Calculated properties

1. amorphous In-Zn oxide (In:Zn = 5:1), O atom (bonded to 3 In; to 4 In without the defect; 2.78 Å from the defect) at an O vacancy holding two H (charge 0; as two H on metals; the missing O was bonded to 2 In and 1 Zn; nearest metals Zn at 2.0 Å, In at 2.2 Å, In at 2.5 Å, Zn at 2.7 Å and In at 3.5 Å): LAK on r2SCAN geometries (remark: such values missed their lab check; a learned potential made the glass; includes a lasting rearrangement of the glass) quadrupole coupling C_Q of ¹⁷O 3.28 MHz
2. non-crystalline In–Ga–Zn oxide with [In]:[Ga]:[Zn] = 1:4:1, O atom (bonded to 1 In and 2 Ga; 3.96 Å from the defect) at interstitial H (charge +1; as a hydroxyl; nearest metals Ga at 2.5 Å, Ga at 2.6 Å, Ga at 2.6 Å, Ga at 3.1 Å and Ga at 3.2 Å): LAK on r2SCAN geometries (remark: such values missed their lab check; a learned potential made the glass) quadrupole coupling C_Q of ¹⁷O 4.14 MHz
3. amorphous In-Ga-Zn oxide (In:Ga:Zn = 2:1:3), O atom (of a hydroxyl; neighbours In at 2.20 Å (which has 5 O), Zn at 2.26 Å (5 O), In at 2.40 Å (6 O); H at 1.005 Å; 1.0 Å from the defect) at interstitial H (charge +1; as a hydroxyl; nearest metals In at 2.5 Å, In at 2.6 Å, Ga at 2.6 Å, Zn at 2.7 Å and In at 2.7 Å): LAK on r2SCAN geometries (remark: such values missed their lab check; a learned potential made the glass; the sign means little, as η is near 1) quadrupole coupling C_Q of ¹⁷O -3.85 MHz, field-gradient asymmetry η 0.72
4. a-InGaO (In:Ga = 3:1), O atom (bonded to 3 In at 2.05 to 2.13 Å), pristine structure from quench run 8: r2SCAN with semicore states (remark: such values missed their lab check; a learned potential made the glass) quadrupole coupling C_Q of ¹⁷O 5.32 MHz